| crystal | symmetry | system | method | result | observed |
|---|---|---|---|---|---|
| HfZrTi2S8 | P3m1 | - | PBE+D3(BJ) | lattice parameter along the a axis 3.503 Å; c-axis length 22.45 Å | - |
| Sn3Ge5 | R3 | Si substituting for Ge (next to 4 Ge), 1 in 20 | GGA-PBE | lattice parameter along the a axis 10.35 Å; c-axis length 6.532 Å; ⟨dNN⟩ (dopant site, 4-fold coordination) 2.489 Å; atomic volume change ΔΩ/Ω0 -0.562 % | - |
| InGaAl₂N₄ | No. 111 | Al-site Zn, doped with 12.5% zinc | GGA-PBEsol | lattice parameter along the a axis 4.579 Å; c-axis length 4.549 Å; ⟨dNN⟩ (dopant site, 4-fold coordination) 2.032 Å; atomic volume change ΔΩ/Ω0 0.838 % | - |
| Fe3Ge | Pm-3m | As substituting for Ge, 25% As | GGA-PBEsol | lattice parameter along the a axis 3.588 Å; ⟨dNN⟩ (dopant site, 12-fold coordination) 2.544 Å; atomic volume change ΔΩ/Ω0 0.317 % | - |
| ordered GaP₀.₅As₀.₅ | No. 160 | - | GGA-PBEsol | lattice parameter along the a axis 3.925 Å; c-axis length 38.43 Å | - |
| B₂AlAsSb₂ | No. 156 | - | GGA-PBEsol | lattice parameter along the a axis 3.783 Å; c-axis length 9.458 Å; density ρ 5.201 g/cm^3; mean nearest-neighbour (NN) spacing 2.232 Å; shortest interatomic contact 2.088 Å | - |
| Sn3SiC4 | P-43m | Ga substituting for Sn, 1 in 12 | GGA-PBE | lattice parameter along the a axis 4.878 Å; ⟨dNN⟩ (dopant site, 4-fold coordination) 2.086 Å; atomic volume change ΔΩ/Ω0 -1.415 % | - |
| tungsten(VI) oxide | No. 2 | - | GGA-PBE | lattice parameter along the a axis 7.625 Å; b 7.649 Å; c-axis length 7.819 Å | - |
| YGe₃ | No. 15 | Y-site Zr, site fraction 1/8 | r²SCAN | lattice parameter along the a axis 3.993 Å; b 20.89 Å; c-axis length 3.899 Å; ⟨dNN⟩ (dopant site, 10-fold coordination) 2.966 Å; atomic volume change ΔΩ/Ω0 -1.685 % | - |
| open-framework silicon (Si24) | No. 63 | substitutional Sb atom (site 3 of 3), site fraction 1/36 | GGA-PBEsol | lattice parameter along the a axis 3.888 Å; b 10.70 Å; c-axis length 12.61 Å; ⟨dNN⟩ (dopant site, 4-fold coordination) 2.574 Å; atomic volume change ΔΩ/Ω0 1.356 % | - |
| galena (lead(II) sulfide) | - | - | GGA-PBEsol | lattice parameter along the a axis 5.903 Å; density ρ 7.728 g/cm^3; mean nearest-neighbour (NN) spacing 2.951 Å; average distance from Pb to its 6 nearest neighbors 2.951 Å | a = 5.936 Å (galena), density = 7.5 g/cm³ (cubic, 299 K) |
| B₆Sb₅N | No. 157 | B-site Cd (site 3 of 3), site fraction 1/18 | GGA-PBE | lattice parameter along the a axis 6.165 Å; c-axis length 5.991 Å; mean nearest-neighbor distance dNN of the dopant site 2.123 Å; atomic volume change ΔΩ/Ω0 4.146 % | - |